Computed values

RPBE on r2SCAN+rVV10 geometries run on (001)-oriented polar orthorhombic Hf0.5Zr0.5O2 (space group Pca2_1) between short-circuited (110)-oriented molybdenum electrodes, 8 cation planes thick, ordered alloy, bcc Mo strained to fit the film, single domain, polarization counted from cubic fluorite, with Si in place of all the outermost cations at its top interface, polarized toward the top interface (remark: not checked against measurements; an interface reacted) finished: Φ_n(top interface) − Φ_n(stoichiometric top interface) = -0.50 eV
PBEsol on r2SCAN+rVV10 geometries run on (111)-oriented polar orthorhombic Hf0.5Zr0.5O2 (space group Pca2_1) between short-circuited (0001)-oriented ruthenium electrodes, thickness: 6 cation planes, alloy: ordered, electrodes: hcp Ru strained to the film, model: abrupt single-domain, P reference: cubic fluorite, top interface: +1/2 N per outermost cation, P direction: top to bottom (remark: not checked against measurements) finished: Φ_n(top interface) − Φ_n(stoichiometric top interface) = 0.27 eV